{"compound": "CaAuSi", "space_group": "P4/nmm, no. 129", "system": "on the lattice of CaRhSi", "method": "hybrid DFT (HSE06)", "density of states within about 0.2 eV of the Fermi energy [states/eV per atom]": 0.357}